Au overlayer formed on −2%-strained Pd(100) at T = 320 K and F = 0.5 ML s⁻¹ by PBE hop and exchange barriers with kinetic Monte Carlo => atoms swapped into the seed 0.0 %
Ag overlayer formed on +2%-strained Pd(100) at T = 405 K and F = 100 ML s⁻¹ by PBE hop and exchange barriers with kinetic Monte Carlo => atoms swapped into the seed 0.0 %
Pd overlayer formed on Rh(100) at T = 363 K and F = 0.001 ML s⁻¹ by PBE hop and exchange barriers with kinetic Monte Carlo => atoms swapped into the seed 0.0 %
homoepitaxial growth of Pd on Pd(100) at 325 K with a flux of 0.02 ML s⁻¹ by PBE hop and exchange barriers with kinetic Monte Carlo => atoms swapped into the seed 0.0 %
homoepitaxial growth of Ag on Ag(100) at 260 K with a flux of 0.02 ML s⁻¹ by PBE hop and exchange barriers with kinetic Monte Carlo => atoms swapped into the seed 0.0 %